SiGe2N4 in R3m, No. 160 was studied in PBEsol, where its theoretical density equals 5.796 g cm⁻³, its average nearest-neighbor distance ⟨dNN⟩ equals 1.867 Å, its cell length a equals 5.709 Å, its lattice parameter c equals 13.97 Å and its average Si-site bond length (first coordination sphere) equals 1.876 Å.